Co2NiSi6 (P-3m1) (+2.4% uniaxial deformation along [0001]) was studied in GFN1-xTB (tight binding), where its energy relative to the unstrained structure equals 3.108 meV/atom and its stress along the uniaxial loading direction (positive for tension) equals 2.968 GPa.

Zr2TaNb2N5 (R3m) (-0.75% biaxial strain in the (0001) plane) was studied in PET-MAD-S 1.6 (machine-learned potential), where its energy relative to the unstrained structure equals 1.260 meV/atom and its average in-plane stress (tensile positive) equals -2.277 GPa.

MnFeAlSb (P21) (-3% uniaxial strain along [001]) was studied in SevenNet-0 (machine-learned potential), where its energy relative to the unstrained structure equals 4.747 meV/atom and its stress along the uniaxial loading direction (positive for tension) equals -3.511 GPa.

InGaTeSe (P2/m) (-0.8% uniaxial strain along [001]) was studied in PET-MAD-S 1.6 (machine-learned potential), where its energy relative to the unstrained structure equals 0.256 meV/atom and its stress along the uniaxial loading direction (positive for tension) equals -0.400 GPa.

A sheet of MoSSe (+1.5% biaxial strain in its plane) was studied in Stillinger-Weber (force field), where its energy relative to the unstrained structure equals 5.250 meV/atom and its average in-plane stress (tensile positive) equals 1.806 N/m.

Ba3HfZr2O9 (Cmmm) ((001)-plane biaxial strain: +1%) was studied in DFT (PBE), where its energy relative to the unstrained structure equals 2.823 meV/atom and its average in-plane stress (tensile positive) equals 3.162 GPa.

AlSc2Ga3N6 (P3m1) (ε = +2% along [0001], all other strain components zero) was studied in MACE-MPA-0 (machine-learned potential), where its energy relative to the unstrained structure equals 5.460 meV/atom and its stress along the uniaxial loading direction (positive for tension) equals 8.580 GPa.

Within PET-MAD-S 1.6 (machine-learned potential), ordered Ga0.375Al0.625As (P3m1) ((11-20)-plane biaxial strain: -2.4%) is found to have an energy relative to the unstrained structure of 12.14 meV/atom and an average in-plane stress (tensile positive) of -3.615 GPa.